First-principles data

At the optB88-vdW//rev-vdW-DF2 level, cyclo[CH(SiCl3)CHCHCHCH]_ads → Cp_ads + SiCl3_ads on IrSi(011) (Si termination, b < a < c) (remark: not checked against measurements) shows an energy change of the surface reaction, each species adsorbed on its own of -0.61 eV.
At the HSE06-D3(BJ)//r2SCAN+rVV10 level, the reaction O-H* + HfCl4 → O-HfCl3* + HCl at a full inhibitor layer of 3-hexyne (bound by hexyne + H* → C6H11*; 2.8 per nm²), less one molecule per cell, on Cu2O(100) with 5.6 bridging OH per nm² (a model of copper's native oxide) (1.43 nm² cell) (remark: not checked against measurements; other bonds change too) shows a ΔE, separated reactants → adsorbed products of -1.39 eV and an E(separated products) − E(separated reactants) of -1.25 eV.
At the RPBE//rev-vdW-DF2 level, the formation of SiCH3* and an adsorbed hydrogen atom from SiHCH3* on silicon-terminated C49-type TiSi2(021) (Miller indices for a < c < b) (remark: not checked against measurements) shows an energy change of the surface reaction, each species adsorbed on its own of -0.47 eV.
At the optB88-vdW//rev-vdW-DF2 level, the decomposition of Al(N(CH3)2)2F* to Al(N(CH3)2)F* and N(CH3)2* on the Al/Co-terminated (110) surface of CoAl (remark: this method puts whole depositions too far uphill) shows an energy change of the surface reaction, each species adsorbed on its own of 0.25 eV.
At the RPBE//rev-vdW-DF2 level, the reaction Ir(acac)2* → Ir(acac)* + acac* on Al/Ir-terminated IrAl(110) (acac: acetylacetonate) (remark: this method puts whole depositions too far uphill) shows an energy change of the surface reaction, each species adsorbed on its own of -0.35 eV.
According to optB88-vdW//rev-vdW-DF2, the Langmuir–Hinshelwood step H2* + O* → OH* + H* on the (110) surface of Mo precovered with 10.7 O per nm² (1.12 nm² cell) (remark: not checked against measurements; the layer rearranges into a lower form than its reference; the layer has a lower arrangement that the search missed) has an energy change of the surface reaction, each species adsorbed on its own of -0.19 eV.
According to r2SCAN+rVV10, the reaction PH* → P* + H* (decomposition of an adsorbed fragment; the group's H moves to a surface Ge atom that is bonded to its site) bridging neighbouring atoms of two dimers in one row (Ge and Ge) on otherwise clean 1 ML Ge/Si(001)-(2×1) (2.36 nm² cell) (remark: not checked against measurements; other bonds change too; the path was followed in a higher electronic state; the surface rearranged as it relaxed) has an energy of the products relative to the reactants of -0.10 eV.
At the optB88-vdW//rev-vdW-DF2 level, the loss of one H atom from adsorbed CH2CH to the Ir(111) surface, leaving CH2C* and H* (remark: not checked against measurements) shows an energy change of the surface reaction, each species adsorbed on its own of -0.39 eV.
According to r2SCAN+rVV10//rev-vdW-DF2, the reaction SiH3OC(CH3)(CHC(CH3)(O))* → acac* + SiH3* on Si-terminated PtSi(011) (axes b < a < c) (acac: acetylacetonate) (remark: not checked against measurements; a lower, chelated state may have been missed) has an energy change of the surface reaction, each species adsorbed on its own of -0.25 eV.
At the rev-vdW-DF2 level, the loss of one H atom from adsorbed CH3CH2CH2 to the W(110) surface, leaving CH3CHCH2* and H* (remark: not checked against measurements) shows an energy change of the surface reaction, each species adsorbed on its own of -0.60 eV.
At the rev-vdW-DF2//r2SCAN+rVV10 level, the reaction Mo(CO)6 → Mo(CO)5* + CO at a full inhibitor layer of benzotriazole (bound by benzotriazole + NH2* → C6H4N3* + NH3; 3.4 per nm²) on a-Si3N4 surface bearing 4.3 NH2 groups and 4.3 NH groups per nm² (1.16 nm² cell) (remark: not checked against measurements; its edge-sharing tetrahedra may be unusually reactive; one patch of a glass that a learned potential made; the slab has a lower form) shows a ΔE, separated reactants → adsorbed products of 1.53 eV and an E(separated products) − E(separated reactants) of 1.63 eV.
According to RPBE//rev-vdW-DF2, the loss of one H atom from adsorbed BH3 to the Ru(10-11) surface, leaving BH2* and H* (remark: not checked against measurements) has an energy change of the surface reaction, each species adsorbed on its own of -0.30 eV.
According to RPBE//r2SCAN+rVV10, the reaction Si(nBu)(OH)3 → Si(nBu)(OH)2* + OH* (Si(nBu)(OH)3 = butyltrihydroxysilane) on clean (100) surface of TiN (1.16 nm² cell) (remark: not checked against measurements) has a ΔE, separated reactants → adsorbed products of 0.63 eV.
At the r2SCAN+rVV10//rev-vdW-DF2 level, the reaction Rh(Me-amd)(CO)2* → Rh(CH3NC(CH3)NCH2)(CO)2* + H* on Rh(111) (Me-amd: N,N'-dimethylacetamidinate) (remark: this method puts whole depositions too far uphill; a bond is so stretched that an adsorbate may be little more than its pieces; a ligand is bound by another atom than usual; the slab's lower magnetic state isn't used) shows an energy change of the surface reaction, each species adsorbed on its own of -0.37 eV.
At the RPBE//rev-vdW-DF2 level, the loss of one Cl atom from adsorbed BHCl to the Co(0001) surface, leaving BH* and Cl* (remark: not checked against measurements) shows an energy change of the surface reaction, each species adsorbed on its own of -0.07 eV.
At the optB88-vdW//rev-vdW-DF2 level, the reaction COOH* → CO* + OH* on Si-terminated NiSi2(111) (remark: not checked against measurements) shows an energy change of the surface reaction, each species adsorbed on its own of -0.41 eV.
At the r2SCAN on r2SCAN+rVV10 geometries level, the reaction Si-H + HF → Si-F + H2 of one molecule with one Si-H bond in SiN:H (amorphous, H content 20 at.%, model Si44N62H26) (at one 1.47 Å bond picked as typical, with the attacked Si bonded to H at 1.47, N at 1.72, N at 1.75 and N at 1.85 Å, and the leaving H to 1 Si) (remark: the same calculation in r2SCAN+rVV10 missed its lab check on reaction energies; the glass is a bond-switching model) shows a net reaction energy (zero at infinitely separated molecule and glass, byproduct evolved as free gas, exothermic negative) of -1.37 eV.
At the rev-vdW-DF2 level, the reaction Ti(CH3C(CH2)CH3)CpCl2* → TiCpCl2* + CH3C(CH2)CH3* on Al-terminated Al3Ti(110) (remark: this method puts whole depositions too far uphill) shows an energy change of the surface reaction, each species adsorbed on its own of -0.90 eV.
According to r2SCAN+rVV10, the reaction H2 → H* + H* on a-MoO3 surface (4.1 OH nm⁻²) representing the native oxide of molybdenum (1.46 nm² cell) (remark: not checked against measurements; one patch of a glass that a learned potential made) has a reaction energy before product desorption, relative to the separated reactants, with the surface annealed of 1.02 eV.
According to rev-vdW-DF2 on r2SCAN+rVV10 geometries, the reaction Si-F + HF → Si-F + HF of one molecule with one Si-F bond in Si36F8O68 model of FSG (SiOF) containing 7 atom % F (at one 1.59 Å bond picked for a low product, with the attacked Si bonded to 1 F and 3 O, and the leaving F to 1 Si) (remark: the same calculation in r2SCAN+rVV10 missed its lab check on reaction energies; the glass is a bond-switching model; an exchange, so it measures only a rearrangement of the glass) has a net reaction energy (zero at infinitely separated molecule and glass, byproduct evolved as free gas, exothermic negative) of 0.00 eV.
At the rev-vdW-DF2 level, the reaction CH3OH* → CH3O* + H* on Al-terminated Al3Ta(110) (remark: not checked against measurements) shows an energy change of the surface reaction, each species adsorbed on its own of -0.81 eV.
At the rev-vdW-DF2//r2SCAN+rVV10 level, the reaction CH3* + H* → CH4(g) (recombinative desorption) at two bonded surface atoms (Ge-CH3 and Ge-H) on hydrogen-passivated germanium (110) surface outside the reaction site (1.36 nm² cell) (remark: not checked against measurements; the surface rearranged as it relaxed) shows a reaction energy ΔEr to the isolated products of 0.59 eV, a ΔE_rxn (adsorbed products, before desorption) of 0.45 eV and an energy required to desorb the gaseous product of 0.14 eV.
According to rev-vdW-DF2, the reaction Ta(N(CH3)2)3(NH3)* → Ta(N(CH3)2)2(NH3)* + N(CH3)2* on N-terminated ε-TaN(10-11) (remark: this method puts whole depositions too far uphill) has an energy change of the surface reaction, each species adsorbed on its own of -1.01 eV.
At the rev-vdW-DF2//r2SCAN+rVV10 level, the reaction O-H* + Zr(NMe2)4 → O-Zr(NMe2)3* + HNMe2 (Zr(NMe2)4 = tetrakis(dimethylamido)zirconium) at a full inhibitor layer of bis(dimethylamino)dimethylsilane (bound by SiMe2(NMe2)2 + H* → SiC4H12N* + C2H7N; 2.1 per nm²), less one molecule per cell, on amorphous SiO2 with 4.1 OH per nm² (1.45 nm² cell) (remark: not checked against measurements; one patch of a glass that a learned potential made; the reference layer relaxed to a lower form; the slab has a lower form) shows a ΔE, separated reactants → adsorbed products of -1.82 eV and an E(separated products) − E(separated reactants) of -1.20 eV.